compound  symmetry  system  theory  free-carrier plasma energy [eV]  experimental value
Ti3Nb3W2O16  C2  -  r²SCAN, from the optical spectrum  1.85  -
BaCd4Al2  I4/mmm, tetragonal  -  r²SCAN, from the optical spectrum  5.80  -
Li4CuZnSi2  P-4m2, tetragonal  -  r²SCAN, from the optical spectrum  5.49  -
CsGe2I6  Fm-3m, cubic  -  r²SCAN, from the optical spectrum  2.32  -
Ni2Al2GeSi  Pnma, orthorhombic  -  r²SCAN, from the optical spectrum  5.91  -
Na4Li2GeSbS2  P42/mcm, tetragonal  -  r²SCAN, from the optical spectrum  3.57  -
MnHf2S4  Fd-3m, cubic  -  r²SCAN, from the optical spectrum  3.13  -
CaNiH3  Pm-3m  -  r²SCAN, from the optical spectrum  5.23  -
Li12Ca2La2Te3  P4/nmm, tetragonal  -  r²SCAN, from the optical spectrum  3.09  -
Sr4La5C18  C2/c, monoclinic  -  r²SCAN, from the optical spectrum  2.75  -
Li3MgS8  R-3  wavelength: 633, thickness: 10  r²SCAN, from the optical spectrum  1.41  -
Zn15Al4O20  I-4, tetragonal  -  r²SCAN, from the optical spectrum  2.04  -
Zr2Ti2Mo  R-3m, rhombohedral  -  r²SCAN, from the optical spectrum  3.60  -
TbAu3In2  P63/mmc, hexagonal  -  r²SCAN, from the optical spectrum  4.55  -
Ca2LaY5Te8  P4/mmm, tetragonal  -  r²SCAN+rVV10, from the optical spectrum  4.67  -
La3MgO  Pm-3m, cubic  -  r²SCAN+rVV10, from the optical spectrum  4.47  -
MgTaN2  I41/amd, tetragonal  -  r²SCAN, from the optical spectrum  5.55  -
Ba4Bi3HgO12  R-3  -  r²SCAN+rVV10, from the optical spectrum  2.25  -
Sc3S4  I4/mmm, tetragonal  -  r²SCAN, from the optical spectrum  3.65  -
Li2B  R3m  -  r²SCAN+rVV10, from the optical spectrum  5.19  -
chromium(IV) oxide  I4/m, tetragonal  -  r²SCAN, from the optical spectrum  1.26  CrO2 (rutile, P42/mnm): plasma energy = 2 eV (film, approximate, decoupled (unscreened) plasma energy, optical reflectivity)
LiSc3O3N  Pm-3m, cubic  wavelength: 633, thickness: 10  PBEsol, from the optical spectrum  4.49  -
La2YPo3  P-3m1, trigonal  -  r²SCAN, from the optical spectrum  4.40  -
ZnSc8Hf3Zr4N16  R-3m, rhombohedral  -  r²SCAN, from the optical spectrum  4.68  -